Calculated properties

When Y at the Ti position in rutile (O$_2$Ti) (charge 0, spin 1/2, about C1 symmetry, nucleus: Y with 6 O at 2.15 to 2.20 Å, part of the defect, 3.52 Å from the atom with the most spin) is calculated with PBEsol on HSE06 geometries (remark: the isotropic part lacks core polarization), the ⁸⁹Y Fermi contact coupling a$_{iso}$ is 0.52 MHz and the Y-89 axial HFCC b (A∥ = a$_{iso}$ + 2b) is -0.04 MHz.
We ran r²SCAN+rVV10 on HfO$_2$ (polar orthorhombic, No. 29) doped with Al and Ta on 6.25% and 6.25% of the cation sites respectively ((001) film at -2% biaxial strain, one quasi-random Hf28Al2Ta2O64 cell, uniform polarization reversal through the tetragonal structure) and found that its average relative displacement of anions and cations on polarization reversal is 0.555 Å and its effective charge of an anion over its travel is -2.03 e.
When an In atom (neighbours O at 2.09, 2.10, 2.14, 2.21 and 2.30 Å; nearest metal Ga at 3.13 Å; 2.06 Å from the defect) at an O vacancy (charge +1; the missing O was bonded to 1 In and 2 Ga; nearest metals Ga at 1.6 Å, In at 2.1 Å, Ga at 2.8 Å, In at 3.4 Å and Ga at 3.5 Å) in amorphous In-Ga-O with In:Ga = 1:1 is calculated with HSE06 on r²SCAN geometries (remark: not checked against measurements; a learned potential made the glass; this method's Ga and In couplings were 30 to 70% too small in two measured radicals; the isotropic part lacks core polarization), the isotropic hyperfine interaction with the indium-115 nucleus is 929 MHz, the smallest-magnitude principal value of the ¹¹⁵In hyperfine tensor is 885 MHz, the middle eigenvalue of the In-115 hyperfine matrix (ordered by magnitude) is 890 MHz and the A$_{max}$(¹¹⁵In) (hyperfine principal value of largest magnitude) is 1013 MHz.
When an O atom (neighbours Ga at 2.00 Å (which has 4 O), Ga at 2.07 Å (5 O), Zn at 2.14 Å (4 O), In at 2.16 Å (5 O); 2.42 Å from the defect) at an O vacancy holding one H (charge +1; as H on metal; the missing O was bonded to 3 In and 1 Ga; nearest metals Ga at 1.9 Å, In at 2.2 Å, In at 2.3 Å, In at 2.7 Å and Zn at 3.0 Å) in amorphous mixed oxide of indium, gallium and zinc in the atomic proportions 3:1:2 is calculated with LAK on r²SCAN geometries (remark: such values missed their lab check; a learned potential made the glass), the ¹⁷O quadrupole coupling C_Q (eQV_zz/h) is 3.56 MHz and the electric-field-gradient (EFG) asymmetry η is 0.77.
When an N vacancy near the interface of Si$_3$N$_4$ on the polar faces of Al$_{0.25}$Ga$_{0.75}$N (5.0 Å into the amorphous Si3N4 from interface 1, the metal face, (0001), of Al0.25Ga0.75N against Si3N4, at a site bonded to 3 Si) is calculated with HSE06 (remark: one site in one model; this method missed its lab check), the a$_{iso}$ (29Si, atom with the most spin, q = 0) is -517.0 MHz.
When gaseous CFCl3 (name: trichlorofluoromethane) is calculated with binary-encounter-Bethe (BEB) theory on G0W0 levels//ωB97X-D3(BJ) (remark: not checked against measurements), the Maxwell-averaged electron ionisation rate coefficient ⟨σv⟩ at T$_e$ = 2 eV is 1.5e-16 m³/s, the Maxwell-averaged electron ionisation rate coefficient ⟨σv⟩ at T$_e$ = 3 eV is 1.6e-15 m³/s, the Maxwell-averaged electron ionisation rate coefficient ⟨σv⟩ at T$_e$ = 5 eV is 1.3e-14 m³/s and the Maxwell-averaged electron ionisation rate coefficient ⟨σv⟩ at T$_e$ = 10 eV is 7.6e-14 m³/s.
When the SiH$_2$Cl$_2$* → SiH$_2$Cl* + Cl* elementary reaction on Si-terminated TaSi$_2$ ((10$\bar{1}$2) facet) with an Cl precoverage of 9.2 per nm² (1.53 nm² cell) is calculated with harmonic transition-state theory on RPBE//rev-vdW-DF2 (remark: the layer has a lower arrangement that the search missed; the surface itself rearranges; counts from the reactant's rearranged layer; the top may be too high, as its layer is in a higher form than the reactant's; may include a further rebuilding of the surface; the layer is metastable; only an estimate, as no saddle converged), the log10(reaction probability per collision from the gas) at 300 °C, site blocking by the layer ignored is -42.3.
When diffusion of the N vacancy along the Σ17 (410)[001] symmetric tilt grain boundary in rock-salt TiN is calculated with RPBE (remark: not checked against measurements), the E$_{seg}$ relative to the same defect in bulk TiN (negative = bound) is 0.26 eV.
We ran PBEsol on the band of the C-C stretch of CH3 bonded to C (mixed with the C-C stretch of CH2 bonded to C and Si; one mode per cell) at the reacting site after the step O-H* + Si(nPr)(OMe)3 → O-Si(nPr)(OMe)2* + MeOH on Q³ α-cristobalite SiO$_2$(101) surface (4.9 SiOH nm⁻²) (1.6 nm² cell) (remark: such values missed their lab check in r2SCAN+rVV10; the product may have lower forms) and found that its harmonic frequency ω is 1071 cm⁻¹.
We ran r²SCAN+rVV10 on the etch step CH3Cl(g) → CH3 (on 1 As) + Cl (on 1 Ga) (CH3Cl breaking its C-Cl bond) on clean (110) facet of GaAs (1.35 nm² cell) and found that its scissile Cl–C bond length in the transition structure is 2.17 Å and its lower bound on the magnitude of the TS imaginary frequency is 419 cm⁻¹.
When an O monovacancy neighboring Sr at the Hf position in ferroelectric orthorhombic HfO$_2$ (charge +1, spin 1/2, on the O site with 3 Hf at a mean 2.10 Å, about C1 symmetry, nucleus: Sr with 7 O at 2.30 to 2.72 Å, part of the defect, 2.67 Å from the atom with the most spin) is calculated with HSE06 (remark: this charge is never the stable one; the electron may be partly the host's own), the C$_Q$(⁸⁷Sr) is -123 MHz, the EFG asymmetry (V$_{xx}$ − V$_{yy}$)/V$_{zz}$ is 0.52, the ∫(ρ↑ − ρ↓) dV over the atom's Voronoi cell is 0.007 electrons, the PAW-sphere p spin population of the atom is 0.003 electrons, the d-projected spin magnetization within the atom's PAW sphere is 0.004 electrons and the f component of the site's PAW-sphere spin magnetisation is 0.001 electrons.
We ran HSE06 on r²SCAN geometries on the recoil ejection of Ga from the surface of amorphous InGaZnO$_4$ (bare surface) (kick along the outward normal to the Ga atom, which has 4 Ga-O bonds to the surface and lies 1.28 Å below the highest atom, 1.16 nm² cell at 0 K) (remark: not checked against measurements; a learned potential made the glass) and found that its neutral Ga removal energy at frozen geometry is 12.18 eV.
When the ionization equilibrium [Pb(H$_3$SiO$_4$)(H$_2$O)$_3$]⁺ ⇌ H⁺ + [Pb(H$_3$SiO$_4$)(OH)(H$_2$O)$_2$] in aqueous media (ligand, in any protonation state: silicate) is calculated with r²SCAN-D4/SMD//B3LYP-D4 with no outer waters and a literature proton hydration energy (remark: the same calculation in ωB97M-V/SMD missed its lab check; the method's mean absolute error on like measurements is 4.0 log units), the pKa (25 °C) is 6.3.
When Si–O bond cleavage in water of the SiON model cluster Si(NH$_2$)$_2$(OH)–OSiH$_3$ by HF$_2$⁻ accompanied by NH$_4$⁺ (3 further explicit waters, etchant at 1 mol/L, its parts already together, associative path) is calculated with ωB97M-V/SMD//B3LYP-D4 (remark: this method missed its lab check), the Gibbs free energy of the third intermediate (adduct) relative to the separated reactants at 25 °C is -72.4 kJ/mol, the free energy of the Si–O bond-breaking transition state TS4 relative to the isolated reactants at 25 °C is 16.7 kJ/mol and the Gibbs free energy of the product complex relative to the separated reactants at 25 °C is 5.3 kJ/mol.
When a Zn atom (bonded to 4 O; 3.80 Å from the defect) at interstitial H (charge +1; as a hydroxyl; nearest metals Ga at 2.4 Å, Ga at 2.6 Å, In at 2.6 Å, Zn at 2.8 Å and In at 3.3 Å) in amorphous mixed oxide of indium, gallium and zinc in the atomic proportions 1:4:1 is calculated with HSE06 on r²SCAN geometries (remark: such values missed their lab check; a learned potential made the glass; includes a lasting rearrangement of the glass), the QCC C_Q for Zn-67 is -21.4 MHz.
When gaseous MgCp(SiMe3) (name: (cyclopentadienyl)(trimethylsilyl)magnesium) is calculated with binary-encounter-Bethe (BEB) theory on Hartree-Fock orbitals with an ωB97M-V threshold (remark: not checked against measurements), the electron energy E$_{max}$ at peak ionization cross section is 67 eV.
We ran harmonic transition-state theory on optB88-vdW//rev-vdW-DF2 on the reaction Rh(acac)(CO)2* → Rh(CO)2* + acac* on Rh(211) precovered with 1.7 acac per nm² (1.78 nm² cell, acac: acetylacetonate) (remark: the same calculation in rev-vdW-DF2 missed its lab check on clean surfaces' barriers; any barrier to entering the layer is left out; may be too fast, as any rise to the separated fragments isn't counted) and found that its log10(reaction probability per collision from the gas) at 300 °C, site blocking by the layer ignored is 0.0.
When a single Ti adatom on Cu(111) under 3% of biaxial compression is calculated with r²SCAN+rVV10, the minimum adatom–Cu distance in the ground-state adsorption geometry is 2.44 Å, the Δz from the clean surface's topmost atom, at the most stable binding site is 1.94 Å, the Bader charge at the most stable site is 1.00 e and the Hirshfeld spin moment (absolute value) of the adsorbed atom at its global-minimum adsorption site is 1.93 μB.
We ran RPBE on r²SCAN geometries on Be on N's site in Ta4N3 (I4/mmm) (vacancy-ordered rock-salt structure, the lowest of the inequivalent sites) (remark: not checked against measurements) and found that its Be impurity formation energy, referenced to bulk Be and N$_2$ is 3.01 eV.
We ran r2SCAN on an O monovacancy neighboring Si at the Hf position in HfO$_4$Zr (Pc, No. 7) (on the O site with 2 Hf + 1 Zr neighbours at a mean 2.11 Å, net spin 0 μB at charge 0 and 1 μB at charge -1, in a metastable form at charge 0) (remark: such values missed their lab check) and found that its Franck–Condon shift d$_{FC}$ in charge state 0, from the geometry of charge state -1 is 0.97 eV.
We ran r²SCAN+rVV10 on a W atom (in F4W; bonded to 4 F, and to 3 Ge of the surface) of the adsorbed product of the step WF5* → WF4* + F* (earlier: WF6 dissociates at its bond to F) on clean Ge(100)-p(2×2) surface with asymmetric dimers (coverage 0.78 per nm²) (remark: the product may have lower forms) and found that its W-F bond length (min) is 1.84 Å, its maximum W–F bond length is 1.93 Å, its shortest W(adsorbate)–Ge(surface) bond length is 2.62 Å, its distance from W to the farthest surface Ge atom bonded to it is 2.87 Å and its height above the topmost non-hydrogen atom of the adsorbate-free surface is 0.9 Å.
We ran r²SCAN molecular dynamics on the recoil ejection of Si from the surface of Br-terminated Si(100)-(2×1) (one Br per dimer atom) (kick along the outward normal to the Si atom, which has 4 Si-Si bonds to the surface and lies 3.31 Å below the highest atom, 1.18 nm² cell at 0 K, one trajectory after a recoil of 17.93 eV) and found that its E$_⊥$(Si) at t = 4.92 fs is 16.38 eV, its E$_⊥$(Si) at t = 10.21 fs is 13.58 eV, its E$_⊥$(Si) at t = 14.98 fs is 12.04 eV, its E$_⊥$(Si) at t = 21.01 fs is 10.37 eV, its E$_⊥$(Si) at t = 27.65 fs is 7.57 eV and its E$_⊥$(Si) at t = 35.64 fs is 4.50 eV.
We ran DD-RSH-CAM on Hf at the Pb position in rock-salt PbSe (Fm$\bar{3}$m, No. 225) (remark: a further charge may be stable; this method missed its lab check) and found that its most positive stable charge state is 2 e and its lower limit of the stable charge states is 0.00 e.
We ran HSE06 on r²SCAN geometries on a Ga atom (bonded to 5 O; 3.77 Å from the defect) at an O vacancy (charge +2; the missing O was bonded to 4 In; nearest metals In at 2.3 Å, In at 2.3 Å, In at 2.5 Å, In at 2.7 Å and Ga at 3.8 Å) in amorphous In-Ga-O with In:Ga = 2:1 (remark: such values missed their lab check; a learned potential made the glass) and found that its ⁷¹Ga quadrupole coupling constant (C_Q) is 17.0 MHz.